DFT results

1. MoOCl₄ adsorbed on Si-terminated Mo₃Si(110) with 8.9 × 10¹⁴ atoms/cm² of predeposited Si, 1.35 nm² of surface per periodic cell: rev-vdW-DF2 (remark: an adsorbed state may be short-lived; it may split as it lands) d_min(Mo–Si), adsorbate Mo to surface Si 3.15 Å, d_min(Cl–Si), adsorbate Cl to surface Si 2.22 Å, d_min(O–Si), adsorbate O to surface Si 1.65 Å, longest Mo-Cl bond length in the adsorbate 2.51 Å, Mo–O bond length in the adsorbate 1.93 Å